Simulation summary

potassium uranate (Cmmm)
functional: hybrid DFT (HSE06)
computed maximum bandgap in the neighbourhood of the Fermi energy: 4.034 eV
computed occupied-unoccupied gap: 4.034 eV

CrFe3Co8 (Cm)
functional: MACE-MPA-0 (machine-learned potential)
Hill shear modulus: 66.27 GPa
Hill Young's modulus EH: 174.8 GPa
highest phonon frequency at q = 0 for the cell used in the calculation: 232.9 cm⁻¹
ν (Hill average): 0.319
isotropic aggregate VP: 5.393 km s⁻¹
polycrystalline transverse sound velocity: 2.779 km s⁻¹

strontium peroxide (Immm), (100)-oriented surface, 10.5 Å film
functional: SevenNet-0 (machine-learned potential)
surface energy per unit area: 0.7 J/m²

Al4N2PAs (P3m1), Si substituting for As, 1 in 4
functional: DFT (LDA)
DOS within ~0.4 eV of EF: 0.085 states/eV per atom